Calculated properties

HSE06 on r2SCAN geometries predicts that an O atom (bonded to 1 In and 4 Zn; 3.89 Å from the defect) at an O vacancy (charge 0; the missing O was bonded to 2 In and 2 Zn; nearest metals Zn at 1.4 Å, In at 1.8 Å, Zn at 1.9 Å, In at 2.5 Å and In at 3.5 Å) in amorphous In-Ga-Zn-O (In:Ga:Zn = 2:1:3) (remark: such values missed their lab check; a learned potential made the glass) has a ¹⁷O C_Q of 1.79 MHz. r2SCAN on r2SCAN+rVV10 geometries gives intact adsorbed Ti(OEt)4 on hydroxyl-terminated α-Al₂O₃(0001) at a bridging OH coverage of 15.3 nm⁻² (surface coverage 0.73 nm⁻²) a vacuum level (VL) shift due to the adsorbate, referenced to the adsorbate-free surface of -0.44 eV. r2SCAN+rVV10 predicts that one N2 molecule in glassy MgSiO₃ (at one cell's bottleneck, in a ring of 3 Mg, 3 Si and 6 O atoms, centred 1.32 Å from the nearest atom of the undisturbed glass, closest contact N to Mg 2.33 Å) (remark: a learned potential made the glass; bonds of the glass change; a lower path may be missing; the top is approximate, as no saddle converged) has a hop length d over the migration barrier of 3.5 Å, a maximum displacement of any glass atom between the initial and final states of the hop of 2.0 Å, a barrier height of that single hop above the higher of its two minima, at coarser numerical settings of 0.32 eV and a single-hop migration barrier from the deeper site (coarser settings) of 2.96 eV. HSE06 hybrid DFT predicts that wz-Zn₀.₆₇Mg₀.₃₃O with a cation-site Ca concentration of 16.7% (fully relaxed, single Zn₂₄Mg₁₆Ca₈O₄₈ SQS) (remark: not checked against measurements) has a unit-cell dimension a of 3.352 Å and a unit-cell edge c of 5.200 Å. HSE06 hybrid DFT gives an O vacancy with added 2 H near the interface of amorphous HfO2 on amorphous SiO2 (1.2 Å into the amorphous HfO2 from interface 1) (remark: one site in one model; the passivant doesn't stay bonded at the defect; this method missed its lab check) an isotropic HFCC (177Hf) of the atom with the largest spin population, charge state +3 of 351.8 MHz. HISS predicts that C_Al in w-AlN (total spin moment of 1 μB in the 0 charge state and 0 μB in the -1 charge state) (remark: from an extrapolated curve; such barriers missed their lab check, and real ones can be far lower) has a classical activation energy for hole capture at charge -1, from the CC diagram of 1.47 eV. DFT (PBEsol) gives the band of the Hf-N stretch of N bonded to two C and Hf (one mode per cell) at the reacting site after the step Hf(NEtMe)4 → Hf(NEtMe)3* + NEtMe* on bare buckled-dimer Ge(100)-p(2×2) surface (1.3 nm² surface cell) (remark: another conformer than in r2SCAN+rVV10; the product may have lower forms) a d_avg of the bonds involved in the stretching mode of 2.026 Å. DD-PBE0 on HSE06 geometries gives La on Zr's site next to a vacancy of O in ZrSiO4 (space group I41/amd) (charge 0, spin 1/2, about Cs symmetry, nucleus: Zr with 8 O at 2.10 to 2.28 Å, 3.64 Å from the atom with the most spin) (remark: this charge is never the stable one; the isotropic part lacks core polarization) an axial hyperfine parameter b of ⁹¹Zr (defined by A∥ = a + 2b) of -2.32 MHz. HSE06 hybrid DFT predicts that an O vacancy near the interface of HfO₂/SiO₂ on the Si(001) substrate (d = 1.7 Å into a-SiO₂ from the second SiO₂–HfO₂ interface (#3), 2 Si nearest neighbours) (remark: one site in one model; this method missed its lab check) has an isotropic HFCC (29Si) of the atom with the largest spin population, charge state +1 of -1140.6 MHz. HSE06 hybrid DFT gives Hf_In–Zn_Ga in GaInO₄Zn (space group P2/m) (Ga and Zn ordered in rows, charge +1, spin 1/2, on the In site with 6 O at a mean 2.19 Å, about Cs symmetry, nucleus: O with 1 Ga at 1.94 Å and 2 Zn at 2.05 Å, with the most spin) a principal component of A(¹⁷O) with the smallest absolute value of 69.3 MHz, a ¹⁷O HFC principal value Aii (second largest in magnitude) of 69.6 MHz, a ¹⁷O A-tensor eigenvalue of largest magnitude of -305 MHz and a core correction A1c to the ¹⁷O Fermi-contact hyperfine coupling of 107 MHz. r2SCAN+rVV10 predicts that Mg_5 adsorbed on the (2×2) O(hcp)/Ru(0001) surface at 0.25 ML O coverage (lowest-lying isomer found, unreacted with the support) (remark: this method missed its lab check; a much lower form may have been missed; a larger cell may hold a lower, longer shape; rests on an intact structure that is metastable against reacting with the surface; the slab's magnetism may be an artefact) has an energy gain per atom on clustering of isolated adatoms (positive if clustering is favorable) of -0.06 eV, an adatom detachment energy (one atom, final state an isolated adatom) of -0.22 eV, a formation energy per atom with respect to bulk metal of -0.64 eV, an energy released per atom on forming the adsorbed cluster from free gas-phase atoms (positive if exothermic) of 2.46 eV and a binding energy relative to separate adsorbed clusters of 3 and 2 atoms (positive if bound) of -0.37 eV. r2SCAN+rVV10 predicts that one NO molecule in glassy As₂Se₃ (saddle-point configuration at one amorphous cell's bottleneck, nearest atom 1.96 Å from the bottleneck center in the gas-free matrix, minimum penetrant–matrix distance N–Se 2.66 Å) (remark: a learned potential made the glass; the search can miss sites where the gas takes an electron or reacts) has a sum of the net Bader charges of the molecule's atoms of -0.20 e, a fraction of the free-molecule spin retained on the molecule of 0.87, an intramolecular bond distance of 1.178 Å, a largest atomic displacement u_max (glass atoms only) of 1.40 Å and a strain energy stored in the glass of 0.55 eV.